Computed values

1. thermal ALD of Mo on Mo(110) from MoO2(acac)2, then NH3, then H2, doses: 10 Pa for 2 s then 100 Pa for 10 s then 100 Pa for 10 s, with 5 s purges, acac: acetylacetonate: a mean-field microkinetic model on optB88-vdW//rev-vdW-DF2 (worse than guessing on published processes) (remark: this model missed its lab check; the model has no sink for the precursor's carbon, so any that stays limits growth; no growth of Mo, with solid C favoured; that may be false, as this functional puts deposition too far uphill) net number of Mo atoms deposited per unit area per cycle at 100 °C 0.00 atoms/nm², net number of Mo atoms deposited per unit area per cycle at 200 °C 0.00 atoms/nm², net number of Mo atoms deposited per unit area per cycle at 300 °C 0.00 atoms/nm²
2. thermal-mode ALD of Mo3Si, step 1 MoBr4, step 2 SiH3Cl, on the Si-terminated Mo3Si(110) growth surface, doses: 10 Pa for 2 s then 100 Pa for 10 s, with 5 s purges: a mean-field microkinetic model on optB88-vdW//rev-vdW-DF2 (worse than guessing on published processes) (remark: this model missed its lab check; growth from the precursor alone may be false; some by-products' volatility is assumed; self-limited growth, off the film's composition; the amount may depend on the film's assumed reach) net number of Mo atoms deposited per unit area per cycle at 300 °C 20 atoms/nm², net number of Si atoms deposited per unit area per cycle at 300 °C 41 atoms/nm², net number of Mo atoms deposited per unit area per cycle at 400 °C 21 atoms/nm², net number of Si atoms deposited per unit area per cycle at 400 °C 42 atoms/nm²
3. thermal ALD of MoSi2 on Si-terminated hexagonal MoSi2(10-11) from MoCl4, then SiCl4, then H2, doses: 10 Pa for 2 s then 100 Pa for 10 s then 100 Pa for 10 s, with 5 s purges: a mean-field microkinetic model on RPBE//rev-vdW-DF2 (worse than guessing on published processes) (remark: this model missed its lab check; some by-products' volatility is assumed; saturation is unsure, as dense layers rebuild the surface; no growth of MoSi2; that may be false, as this functional puts deposition too far uphill; not yet steady) net number of Mo atoms deposited per unit area per cycle at 300 °C 0.057 atoms/nm², net number of Si atoms deposited per unit area per cycle at 300 °C -0.021 atoms/nm²